Calculated properties

Formula	Symmetry	System	Functional	Remark	Result
RuTi	Pm-3m	interstitial carbon atom (C_i), CH4/H2 atmosphere at 1 bar per gas, in the absence of compound formation	r2SCAN meta-GGA	not checked against measurements	log₁₀ solubility of C (C/host atomic ratio) at 100 °C -27.2; log₁₀ solubility of C (C/host atomic ratio) at 400 °C -12.7; log₁₀ solubility of C (C/host atomic ratio) at 800 °C -5.7
Re	P63/mmc	interstitial carbon atom (C_i), CH4/H2 atmosphere at 1 bar per gas, in the absence of compound formation	r2SCAN meta-GGA	this method missed its lab check on heats of solution; beyond the dilute limit, so only a formal value	log₁₀ solubility of C (C/host atomic ratio) at 800 °C 0.0
RuO2	P42/mnm	interstitial C, under 1 bar each of CH4 and H2, if no compound forms	PBEsol on rescaled r²SCAN geometries	not checked against measurements; run without spin, though r2SCAN would give the crystal moments	log₁₀ solubility of C (C/host atomic ratio) at 100 °C -48.6; log₁₀ solubility of C (C/host atomic ratio) at 400 °C -24.7; log₁₀ solubility of C (C/host atomic ratio) at 800 °C -13.4